First-principles data

r2SCAN meta-GGA gives a neutral titanium vacancy in tetragonal TiAuAl2 [P4/mmm] (32-atom cell, from the pure elements) an energy of formation of 1.92 eV.